Computed values

r²SCAN gives tetragonal TaAsO4 (space group I-4) a net moment of 0.00 μB/atom. r²SCAN predicts that tetragonal BaCu2O4 (space group I41/a) has a net moment of 0.00 μB/atom. r²SCAN gives cubic CaLaTl2 (space group Fm-3m) a net moment of 0.00 μB/atom. r²SCAN predicts that monoclinic Sr4AgO6 (space group C2/c) has a net moment of 0.00 μB/atom. r²SCAN predicts that monoclinic Sr3LaAlNb4SiO14 (space group P21) has a net moment of 0.00 μB/atom. r²SCAN+rVV10 gives trigonal MoAs2Te2 (space group P3m1) a net moment of 0.00 μB/atom. r²SCAN gives orthorhombic LiGe2SiP3 (space group Pmc21) a net moment of 0.00 μB/atom. r²SCAN+rVV10 gives rhombohedral ordered Cs0.5Rb0.5Ni9In8Sb2 (space group R3m) a net moment of 0.00 μB/atom. r²SCAN gives Ir8O (space group R-3m) a net moment of 0.00 μB/atom. HSE predicts that orthorhombic Rb2Na4MgSc4HfO12 (space group Pmma) has a net moment of 0.00 μB/atom. r²SCAN+rVV10 gives GaHfSe3 (space group P63/mmc) a net moment of 0.00 μB/atom. r²SCAN+rVV10 gives trigonal Li3Ba2AgTe4 (space group P-3m1) a net moment of 0.00 μB/atom. r²SCAN predicts that orthorhombic Ca2Pd2Ge3 (space group Cmcm) has a net moment of 0.00 μB/atom. r²SCAN predicts that orthorhombic Y12Co35PtB24 (space group Cmmm) (remark: the magnetic order is undecided) has a net moment of 0.02 μB/atom. r²SCAN predicts that Ac2Ti3O9 (space group I4/mcm) has a net moment of 0.00 μB/atom. r²SCAN gives monoclinic FeAl4 (space group C2/c) a net moment of 0.20 μB/atom.